First-principles data

Ba2AcPaN4 (P2/m) / r2SCAN / reflectance (450 nm) 25 % / reflectance (550 nm) 24 % / reflectance (633 nm) 23 % / reflectance (650 nm) 23 %
SrAuO2 (Pmma) / r2SCAN / reflectance (450 nm) 35 % / reflectance (550 nm) 39 % / reflectance (633 nm) 42 % / reflectance (650 nm) 42 %
LiMgGe (Pmmn) / r2SCAN / reflectance (450 nm) 55 % / reflectance (550 nm) 43 % / reflectance (633 nm) 51 % / reflectance (650 nm) 52 %
Hf2Pd3Zn (P4mm) / r2SCAN / reflectance (450 nm) 42 % / reflectance (550 nm) 43 % / reflectance (633 nm) 42 % / reflectance (650 nm) 43 %
MnGe (P6/mmm) / r2SCAN / reflectance (450 nm) 48 % / reflectance (550 nm) 51 % / reflectance (633 nm) 52 % / reflectance (650 nm) 52 %
La3SnTe2 (Immm) / r2SCAN+rVV10 / reflectance (450 nm) 31 % / reflectance (550 nm) 36 % / reflectance (633 nm) 35 % / reflectance (650 nm) 35 %
ordered Ba0.5Sr0.5Zn2 (Imm2) / r2SCAN / reflectance (450 nm) 61 % / reflectance (550 nm) 59 % / reflectance (633 nm) 58 % / reflectance (650 nm) 57 %
AgSn2 (I4/mcm) / r2SCAN / reflectance (450 nm) 75 % / reflectance (550 nm) 76 % / reflectance (633 nm) 78 % / reflectance (650 nm) 78 %
Ta5Mo4Co (P4/mmm) / r2SCAN / reflectance (450 nm) 51 % / reflectance (550 nm) 53 % / reflectance (633 nm) 55 % / reflectance (650 nm) 56 %
Sr2Ga3 (Fdd2) / r2SCAN / reflectance (450 nm) 54 % / reflectance (550 nm) 61 % / reflectance (633 nm) 60 % / reflectance (650 nm) 60 %
SrMgAg2Sn2 (P-3m1) / r2SCAN / reflectance (450 nm) 48 % / reflectance (550 nm) 36 % / reflectance (633 nm) 43 % / reflectance (650 nm) 41 %
Sr5Ga2 (Ibam) / r2SCAN / reflectance (450 nm) 54 % / reflectance (550 nm) 59 % / reflectance (633 nm) 59 % / reflectance (650 nm) 60 %
CuPd2Te2 (Ibam) / r2SCAN / reflectance (450 nm) 40 % / reflectance (550 nm) 45 % / reflectance (633 nm) 58 % / reflectance (650 nm) 58 %
Mg3Au4Zn (P4/mmm) / r2SCAN / reflectance (450 nm) 85 % / reflectance (550 nm) 85 % / reflectance (633 nm) 86 % / reflectance (650 nm) 85 %
SrY2Al9 (R-3m) / r2SCAN / reflectance (450 nm) 62 % / reflectance (550 nm) 62 % / reflectance (633 nm) 67 % / reflectance (650 nm) 68 %
Ti3CrIn2C2 (P3m1) / r2SCAN / reflectance (450 nm) 47 % / reflectance (550 nm) 52 % / reflectance (633 nm) 53 % / reflectance (650 nm) 52 %